[DFT-LDA] a (110) superlattice of rutile TiO2 and SnO2, 1 and 3 cation planes in turn, stress-free (remark: not checked against measurements): energy relative to 0.25 rutile TiO2 + 0.75 rutile SnO2 = 70.6 meV per formula unit
[HSE06 on r²SCAN+rVV10 geometries] rutile TiO2/SnO2 (100) superlattice, alternating 1 and 3 cation planes, zero stress (remark: not checked against measurements): energy relative to 0.25 rutile TiO2 + 0.75 rutile SnO2 = 41.2 meV per formula unit
[r²SCAN+rVV10] rutile-type TiO2 with 6 Sn substituted for Ti per 8 formula units, quasi-random site occupation (one cell), zero-stress geometry (remark: not checked against measurements): energy relative to 0.25 rutile TiO2 + 0.75 rutile SnO2 = 72.9 meV per formula unit